Computed values

| Crystal | Space group | Case | Method | Remark | Result |
|---|---|---|---|---|---|
| cubic lithium bismuth oxide Li$_3$BiO$_4$ | I$\bar{4}$3m | - | GW (G0W0 from r²SCAN) | - | theoretical minimum direct energy gap 3.450 eV |
| cubic intermetallic GdAu$_2$Pb | Fm$\bar{3}$m | - | LDA+U | - | net spin moment 1.79 μ_B/atom |
| CoSnF6 | I4/m | spins alternating (001) planes | vdW-DF-cx | - | net spin moment 0.00 μ_B/atom |
| monoclinic MgCd$_5$Te$_5$S | Cm | - | PET-OMat-S+D3(BJ) (machine-learned potential) | - | ΔE$_f$ -0.42 eV per atom |
| trigonal Ga$_2$FeS$_4$ | - | spins ferromagnetic | r²SCAN+rVV10 | - | largest local spin magnetic moment μ$_{spin}$ 3.507 Bohr magnetons |
| orthorhombic Sc$_6$AsS$_4$ | Cmcm | - | SevenNet-l3i5 (machine-learned potential) | - | ΔE$_f$ -1.63 eV per atom |
| TaZr4W5 | P4/mmm | - | optPBE-vdW | - | average DOS within approximately ±0.2 eV of the Fermi level 1.456 states/eV per atom |
| trigonal Al$_3$In$_3$P$_2$As$_4$ | P3m1 | - | r²SCAN | - | theoretical minimum direct energy gap 1.059 eV |
| trigonal ordered Mg$_{0.5}$Cd$_{0.5}$S | P3m1 | on the lattice of MgZnS2 | r²SCAN | - | orientationally averaged effective hole mass (harmonic average) 0.589 mₑ |
| rhombohedral intermetallic Mo$_2$CoAl$_3$ | R$\bar{3}$m | on the lattice of Ta2CoAl3 | r²SCAN | - | average distance from each atom to its closest neighbor 2.547 Å; average nearest-neighbor distance at the 16-coordinate Mo site 2.953 Å |
| WFe2AuN | P4/mmm | - | GGA-PBEsol | not the ground state | V/N 12.2 Å³/atom |
| rhombohedral HfSi$_4$C$_5$ | R3m | - | MACE-MPA-0 (machine-learned potential) | without LO-TO splitting | highest Γ-point phonon frequency 811 cm^-1 |
| Na3RuF7 | Cm, No. 8 | - | revPBE0 | - | largest local spin magnetic moment μ$_{spin}$ 1.393 Bohr magnetons |
| orthorhombic intermetallic Zr$_6$FeCu$_5$ | Immm | - | PET-OMat-S (machine-learned potential) | - | isotropic shear modulus μ (Hill approximation) 25.79 GPa; E$_{Hill}$ 72.18 GPa; Poisson's ratio (Hill) 0.399; polycrystalline P-wave velocity 4.546 km s⁻¹; isotropic aggregate V$_S$ 1.862 km s⁻¹; Debye temperature derived from elastic moduli 243.4 K |
| tetragonal intermetallic CrFe$_5$Al$_2$ | I4/mmm | -1.2% uniaxial strain along [001] | DFT-LDA | - | average DOS within approximately ±0.2 eV of the Fermi level 0.951 states/eV per atom; spin polarisation of the electronic states near the Fermi level 33.79 %; largest local spin magnetic moment μ$_{spin}$ 2.078 Bohr magnetons; magnetocrystalline anisotropy energy E$_{MCA}$ (positive favors an easy axis) -0.010 meV atom⁻¹; uniaxial magnetocrystalline anisotropy constant K$_u$ (positive for easy axis) -0.152 MJ/m³; atomic orbital magnetic moment (most magnetic element) 0.018 Bohr magnetons |
| orthorhombic intermetallic Pd$_6$CuAl$_2$ | Fmmm | - | MACE-MPA-0 (machine-learned potential) | - | isotropic shear modulus μ (Hill approximation) 54.82 GPa; E$_{Hill}$ 146.5 GPa; Poisson's ratio (Hill) 0.336; polycrystalline P-wave velocity 4.823 km s⁻¹; isotropic aggregate V$_S$ 2.396 km s⁻¹; Debye temperature derived from elastic moduli 327.5 K |
| tetragonal titanium vanadium silicide Ti$_2$VSi$_2$ | P4/mbm | on the lattice of Hf2VSi2 | GGA-PBEsol | - | average DOS within approximately ±0.2 eV of the Fermi level 0.632 states/eV per atom |
| tetragonal intermetallic Ta$_2$MnPd$_9$ | P4/mmm | - | GGA-PBEsol | - | V/N 14.8 Å³/atom |
| cubic CuLaO$_3$ | - | - | TPSS | - | theoretical band-gap energy 0.00 eV |
| 2H-NbSe$_2$ | - | +4.5% uniaxial strain along [1-100], other dimensions held | r²SCAN+SOC | - | average DOS within approximately ±0.2 eV of the Fermi level 0.962 states/eV per atom |
| NiIn5 | I4/mcm | +0.75% biaxial strain in the (001) plane | DFT-LDA | - | average DOS within approximately ±0.4 eV of the Fermi level 0.359 states/eV per atom |
| tetragonal intermetallic RhCd$_3$Cu$_4$ | I4/mmm | - | MACE-MPA-0 (machine-learned potential) | - | ΔE$_f$ 0.03 eV per atom |
| orthorhombic intermetallic Sc$_6$IrCo$_5$ | Cmmm | +4.5% uniaxial strain along [001] | SevenNet-0 (machine-learned potential) | - | V/N 15.7 Å³/atom |
| tetragonal intermetallic Ag$_2$CuSn$_2$ | I4/mmm | - | HSE | - | ΔE$_f$ 0.10 eV per atom |